{"formula": "Se1 Zr3", "case": "(110)-oriented film, about 8 Å thick", "xc": "mTASK", "density of states within about 0.2 eV of the Fermi level [states/eV per atom]": 0.781}
{"formula": "Ge2 Ni1 Ru1 Ti2", "sg": "Pmn2_1, No. 31", "case": "(100)-oriented surface, 5.7 Å film", "xc": "HSE03", "remark": "doubtful: the cells may differ in a second way, such as a distortion that only some of them made, so their differences needn't come from the stated change", "density of states within about 0.2 eV of the Fermi level [states/eV per atom]": 0.380}